Calculated properties

When NiAuIn$_{4}$ [P4/mmm, No. 123] is calculated with r²SCAN+SOC, the average DOS within approximately ±0.4 eV of the Fermi level is 0.374 states/eV per atom.